Formula & Case & Theory & Remark & Lowest harmonic frequency in the band [cm⁻¹] & Maximum harmonic wavenumber among the band's modes [cm⁻¹] & ν̃_harm (E ⊥ surface) [cm⁻¹] & Harmonic IR band position for light polarized parallel to the surface [cm⁻¹] \\
\hline
(101)-oriented alpha-cristobalite SiO$_2$ with 4.9 Q3 Si-OH surface sites per nm² & band of the bend of OH bonded to Hf and Ta (mixed with the Ta-O stretch of OH bonded to Ta; bend of OH bonded to Ta; the higher in wavenumber of 2 such; 2 modes per cell) at the reacting site after the step Ta-O-H* + HfCl4 → Ta-O-HfCl3* + HCl (earlier: TaCl5 binds at O-H and loses Cl as HCl, then H2O replaces the grafted group's Cl with OH, releasing HCl (four times)), computational cell 1.6 nm² in area & r2SCAN+rVV10 & such values missed their lab check in r2SCAN+rVV10; the product may have lower forms & 786 & 812 & 806 & 789 \\